Computed values

WPd3 (I4/mmm), (100) surface, 7.7 Å film by HSE06 -> density of states within about 0.2 eV of the Fermi level 0.413 states/eV per atom
Fe2PdAl2B2 (Cmmm) by HISS -> density of states within about 0.2 eV of the Fermi level 0.137 states/eV per atom, spin polarisation near the Fermi level 2.68 %, largest spin moment on one atom 2.169 μB
WCo3, (100) film, about 8 Å thick ({0001} on the underlying hexagonal axes), with Cu for the outermost Co by HSE06 -> density of states within about 0.2 eV of the Fermi level 0.404 states/eV per atom
Cu3Pt(100) (I4/mmm), 5.6-Å-thick slab by rev-vdW-DF2 -> density of states within about 0.2 eV of the Fermi level 0.372 states/eV per atom
LaAg3In2 (P63/mmc), (10-10) surface, 12.4 Å film by PBEsol (remark: doubtful) -> density of states within about 0.2 eV of the Fermi level 0.493 states/eV per atom
Bi4PdRh (P4/mmm) by HSE12s -> density of states within about 0.2 eV of the Fermi level 0.380 states/eV per atom
InIrNb(10-10) (P-62m), 20.0-Å-thick slab by PBEsol -> density of states within about 0.2 eV of the Fermi level 0.547 states/eV per atom
IrV9(010) (C2/m), 4.2-Å-thick slab by r²SCAN -> density of states within about 0.2 eV of the Fermi level 1.589 states/eV per atom
NiIrCr, (010) slab, slab thickness of about 8 Å, indexed in the ordered cell, Cr atoms nearest the surface replaced with W by MS1 -> density of states within about 0.2 eV of the Fermi level 0.746 states/eV per atom
Mo4V (C2/m) by HSE03 -> density of states within about 0.2 eV of the Fermi level 0.440 states/eV per atom
PdBaGe2(11-20) (R-3m), 8.6-Å-thick slab by WC (remark: doubtful) -> density of states within about 0.2 eV of the Fermi level 0.593 states/eV per atom
AlTa3, (010) slab, slab thickness of about 10 Å, indexed in the ordered cell, Al atoms nearest the surface replaced with Si by PBEsol -> density of states within about 0.2 eV of the Fermi level 0.866 states/eV per atom
Hg2Ba(110) (Imma), 8.6-Å-thick slab by PBEsol -> density of states within about 0.2 eV of the Fermi level 0.877 states/eV per atom
AgTi2(100) (I4/mmm), 7.3-Å-thick slab by PBEsol -> density of states within about 0.2 eV of the Fermi level 1.403 states/eV per atom
AuMn2N(11-20) (R-3m), 8.6-Å-thick slab by r²SCAN -> density of states within about 0.2 eV of the Fermi level 0.507 states/eV per atom, spin polarisation near the Fermi level -24.24 %, largest spin moment on one atom 3.443 μB
ZnRu4V3(11-20) (R-3m), 8.4-Å-thick slab by WC -> density of states within about 0.2 eV of the Fermi level 0.798 states/eV per atom
Zr2O(001) (P42/mnm), 9.8-Å-thick slab by PBEsol -> density of states within about 0.2 eV of the Fermi level 0.788 states/eV per atom
CuPd5Mg4 (P4/mmm) by optB88-vdW -> density of states within about 0.2 eV of the Fermi level 0.286 states/eV per atom
Ga3RhSr(100) (I4mm), 13.0-Å-thick slab by HSE06 -> density of states within about 0.2 eV of the Fermi level 0.435 states/eV per atom
GaNi2La2(100) (P4/mbm), 3.6-Å-thick slab by LDA (remark: doubtful) -> density of states within about 0.2 eV of the Fermi level 0.791 states/eV per atom
Zn3Ti (P63/mmc) by r²SCAN -> density of states within about 0.2 eV of the Fermi level 0.459 states/eV per atom
Ni3Rh(111) (Pm-3m), 4.1-Å-thick slab by PBEsol -> density of states within about 0.2 eV of the Fermi level 1.595 states/eV per atom, spin polarisation near the Fermi level -61.59 %, largest spin moment on one atom 0.898 μB
FeCo4Ni8 (C2/m), (100) surface, 7.8 Å film by PBEsol -> density of states within about 0.2 eV of the Fermi level 1.278 states/eV per atom, spin polarisation near the Fermi level -71.28 %, largest spin moment on one atom 2.661 μB
WV3 (Cmcm) by LDA -> density of states within about 0.2 eV of the Fermi level 1.314 states/eV per atom